DFT results

Within r2SCAN with spin–orbit coupling, PdSrBaO<sub>3</sub> (Imm2, orthorhombic) is found to have a valence spin splitting of 4 meV, a valence spin splitting coefficient α of 0.12 eV Å, a conduction spin splitting of 0.00 meV and a conduction spin splitting coefficient α of 0.26 eV Å. Within r2SCAN with spin–orbit coupling, CsAgTeS3 (P21/c) is found to have a valence spin splitting of 0.00 meV, a valence spin splitting coefficient α of 0.00 eV Å, a conduction spin splitting of 0.00 meV and a conduction spin splitting coefficient α of 0.00 eV Å. Within r2SCAN with spin–orbit coupling, C<sub>7</sub>H<sub>12</sub>N<sub>12</sub>O<sub>4</sub>S (P-1, triclinic) is found to have a valence spin splitting of 0.00 meV, a valence spin splitting coefficient α of 0.00 eV Å, a conduction spin splitting of 0.00 meV and a conduction spin splitting coefficient α of 0.00 eV Å. Within r2SCAN with spin–orbit coupling, K<sub>2</sub>B<sub>4</sub>O<sub>9</sub>H<sub>4</sub> (Pbcn, orthorhombic) is found to have a valence spin splitting of 0.00 meV, a valence spin splitting coefficient α of 0.00 eV Å, a conduction spin splitting of 0.00 meV and a conduction spin splitting coefficient α of 0.00 eV Å.